Computed values

Q: What does harmonic transition-state theory on r²SCAN+rVV10//rev-vdW-DF2 give for the reaction Al(CH3CH(CH2)CH3)(EtCp)* → Al(CH3CH(CH2)CH3)* + (EtCp)* on Al-terminated NiAl(100) (remark: the same calculation in rev-vdW-DF2 missed its lab check on barriers; an adsorbate's ring lies on the surface, and has nearly left its metal; no saddle, as the path falls straight to the products)?
A: The base-10 logarithm of the forward reaction rate constant in s⁻¹ at 200 °C is 12.7, the base-10 logarithm of the forward reaction rate constant in s⁻¹ at 300 °C is 12.8 and the base-10 logarithm of the forward reaction rate constant in s⁻¹ at 400 °C is 12.8.

Task: estimate the harmonic transition-state theory on r²SCAN+rVV10//rev-vdW-DF2 result for the reaction HCOOH* → HCOO* + H* on Ir(211) precovered with 9.1 CO per nm² (1.09 nm² cell) (remark: the same calculation in rev-vdW-DF2 missed its lab check on clean surfaces' barriers).
Answer: base-10 logarithm of the forward reaction rate constant in s⁻¹ at 200 °C 10.1, base-10 logarithm of the forward reaction rate constant in s⁻¹ at 300 °C 10.6, base-10 logarithm of the forward reaction rate constant in s⁻¹ at 400 °C 11.0 and log10 of the site-normalized backward rate constant in s⁻¹ at unit coverages, 300 °C 3.8